Computed values

[LDA] As2O3 [Pccn]: computed minimum direct energy gap = 2.808 eV; vs experiment: As2O3 (monoclinic, P21/c): band gap = 4.0 eV
[PBEsol+D3(BJ)] Al3AsSb2 [P3m1, no. 156]: average volume per atom = 26.2 Å3/atom
[PET-MAD-S 1.6 (machine-learned potential)] TaNb2AsO10 [Pm, no. 6], external pressure of 16 GPa: average volume per atom = 12.3 Å3/atom
[AM05] MgYAuPb [F-43m], +2% biaxial strain in the (001) plane: average volume per atom = 23.0 Å3/atom